compound; case; theory; remark; band velocity relative to the undoped band's (corrected for the array's band folding, conduction band, at the level that one electron per dopant would reach); spectral weight kept by the unfolded band (conduction band, at the level that one electron per dopant would reach) [%]; share of the band on Pb (conduction band, at the level that one electron per dopant would reach) [%]; share of the band on the replaced atom before doping (conduction band, at the level that one electron per dopant would reach) [%]
heavily lead-doped 3C-SiC (F-43m, doping concentration 1.5×10²¹ cm⁻³, 3.12% Si-site substitution); periodic array of neutral dopants, at the undoped r2SCAN lattice, no spin-orbit coupling; r²SCAN; not checked against measurements; 0.98; 93; 2.3; 2.3